According to DD-PBE0 on HSE06 geometries, C on O's site next to N on O's site in beta-Ga2O3 (space group C2/m) (charge 0, spin 1/2, on the O site with 3 Ga at a mean 1.87 Å and the O site with 3 Ga at a mean 1.87 Å, about Cs symmetry, nucleus: Ga with 5 O at 1.94 to 2.10 Å and 1 N at 2.06 Å, 2.94 Å from the atom with the most spin) (remark: this charge is never the stable one) has a ⁶⁹Ga quadrupolar coupling constant C_Q of 14.1 MHz and a spin density integrated over the atom's Voronoi cell of 0.000 electrons.